Task: estimate the DFT-LDA result for hexagonal Mo2CSi in P-6m2, No. 187.
Answer: density of states within about 0.4 eV of the Fermi energy 0.475 states/eV per atom